crystal  case  theory  remark  ΔE_ads relative to the clean surface (positive = weaker adsorption) [eV]
MoO2(acac)2 adsorbed on Mo(110) precovered with 11.4 Si per nm²  1.75 nm² cell, acac: acetylacetonate  r²SCAN+rVV10//rev-vdW-DF2  the same calculation in rev-vdW-DF2 missed its lab check on clean surfaces; an adsorbed state may be short-lived; it binds differently on the clean surface  2.76
atomic O adsorbed on Ru(10-15) precovered with 1.8 (EtCp) per nm²  1.69 nm² cell  rev-vdW-DF2  this method missed its lab check on clean surfaces; the clean surface's cell may differ in width  -0.22
Ir(acac)3 adsorbed on Ir(111) precovered with 1.9 acac per nm²  1.61 nm² cell, acac: acetylacetonate  r²SCAN+rVV10//rev-vdW-DF2  the same calculation in rev-vdW-DF2 missed its lab check on clean surfaces; it binds differently on the clean surface  1.72
H2(ads) on CO-precovered Rh(111) with a CO areal density of 9.9 × 10^14 cm⁻²  1.01 nm² cell  r²SCAN+rVV10//rev-vdW-DF2  the same calculation in rev-vdW-DF2 missed its lab check on clean surfaces; it may split as it lands; the slab's lower magnetic state isn't used  0.33